Computed values

r²SCAN predicts that a Hg$_2$Zr$_5$N$_4$(0001) slab (R-3m, #166) has a WF of 4.40 eV.
RPBE predicts that a PdP$_2$(100) slab (C2/c, #15) has a DFT-RPBE adsorption energy E$_{ads}$ of H of -0.75 eV.